HSE06 gives a Hf atom (bonded to 6 O at 1.99 to 2.25 Å; 5.1 Å into the amorphous HfO2 from the interface) in a stack of a-HfO2-coated a-Al2O3 (remark: one small model of the interface) a q_Hf (IAO, ground state) of 1.54 e.